compound	space group	system	functional	remark	orbital contribution to the transverse MR ratio (3-axis avg., B·λ = 100 T·nm) [%]	orbital contribution to the transverse MR ratio (3-axis avg., B·λ = 1000 T·nm) [%]	relative resistivity change from orbital motion in a longitudinal magnetic field, averaged over three axes at Bℓ = 100 T nm [%]	relative resistivity change from orbital motion in a longitudinal magnetic field, averaged over three axes at Bℓ = 1000 T nm [%]
AuGa2	Fm-3m	r2SCAN structure	PBEsol + Boltzmann transport with a constant mean free path	not checked against measurements	0.73	26	0.51	16